## CaRu2C2 [Fddd]
r²SCAN, at 300 K with vibrations results
V(300 K) from r2SCAN with phonon contributions: 13.56 Å³/atom

## Nb2SnC MAX phase
r²SCAN, at 300 K with vibrations results
V(300 K) from r2SCAN with phonon contributions: 16.05 Å³/atom